Computed values

r2SCAN gives a Zn atom (neighbours O at 1.93, 2.04 and 2.04 Å; H at 1.69 Å; nearest metal Zn at 2.70 Å; 1.69 Å from the defect) at an O vacancy holding one H (charge 0; as H on metal; the missing O was bonded to 1 Ga and 3 Zn; nearest metals Zn at 1.7 Å, Zn at 1.9 Å, Ga at 2.1 Å, Zn at 2.2 Å and In at 3.4 Å) in amorphous InGaZnO4 (a-InGaZnO4) (remark: a learned potential made the glass; it may ionize in a larger cell; this form is never the stable one in HSE06) a net s spin on the atom (in its PAW sphere) of -0.004 electrons, a net p spin on the atom (in its PAW sphere) of 0.014 electrons and a net d spin on the atom (in its PAW sphere) of 0.029 electrons.